Computed values

Q: What does LDA give for Te substituting for I in RbKBrI in P4/mmm (1 in 8) (remark: doubtful: it includes the strain energy of another functional's geometry)?
A: The energy of substitution is 3.5 eV.

Task: estimate the PET-OMat-S (machine-learned potential) result for Ga substituting for Cd in Cu2CdGeTe4 in I-42m (1 in 5).
Answer: energy of substitution 0.4 eV

Task: estimate the r²SCAN result for substitutional W on the As site (W_As) in trisilver arsenate in P-43n, #218 (1 in 4) (remark: doubtful).
Answer: energy of substitution -2.6 eV

Task: estimate the r²SCAN result for Al substituting for Ge (site 1 of 3) in GeSiCSn in Cm (1 in 6).
Answer: energy of substitution 0.8 eV

Q: What does r²SCAN give for substitutional W on the Al site (W_Al) (6-fold site) in delta-Pd2Al3 in P-3m1, #164 (1 in 18)?
A: The energy of substitution is 4.5 eV.

Q: What does PBEsol give for substitutional Ca on the Ba site (Ca_Ba) (6-fold site) in palmierite-type Ba3Nb2O8 in R-3m, #166 (1 in 12) (remark: doubtful: it includes the strain energy of another functional's geometry)?
A: The energy of substitution is 0.6 eV.

Q: What does PET-MAD-S 1.6 (machine-learned potential) give for substitutional W on the Zr site (W_Zr) in Zr2Al3 in Fdd2, #43 (1 in 12)?
A: The energy of substitution is 1.7 eV.

Q: What does SOGGA11 give for Ag substituting for Mg (next to 2 Au, 4 Mg and 6 Pt) in Mg6Pt5Au in P2/m (1 in 12) (remark: doubtful: it includes the strain energy of another functional's geometry)?
A: The energy of substitution is 1.4 eV.

Task: estimate the OFR2 result for substitutional P on the O site (P_O) (site 2 of 4) in BiIO4 in Pca21, #29 (1 in 16) (remark: doubtful: it includes the strain energy of another functional's geometry).
Answer: energy of substitution 4.3 eV

Task: estimate the LDA result for substitutional Bi on the Mn site (Bi_Mn) in manganous oxide in R-3m, #166 (under -3.6% of biaxial strain in the (0001) plane, 1 in 14) (remark: doubtful: it includes the strain energy of another functional's geometry).
Answer: energy of substitution 4.4 eV

Q: What does HSE06 give for substitutional Br on the Cl site (Br_Cl) (site 2 of 2) in Rb4AuICl2 in P2/m, #10 (1 in 8)?
A: The energy of substitution is 0.2 eV.

Task: estimate the r²SCAN result for substitutional Ga on the Si site (Ga_Si) in FeAl6Si2 in P-62m, #189 (1 in 6).
Answer: energy of substitution 0.0 eV